Calculated properties

* H_i point defect near the interface of a-La2O3 on a-SiO2, depth of 3.5 Å in amorphous SiO2 from interface 2, 1 O neighbor(s) in charge state +1, 1 Si neighbor(s) in charge state -1: TASK (remark: one site in one model; includes a wider rearrangement of the stack; its depth differs with its charge; the same calculation in HSE06 missed its lab check) trap energy ET − EV for the +1/-1 transition, with respect to the a-La2O3 valence band 2.72 eV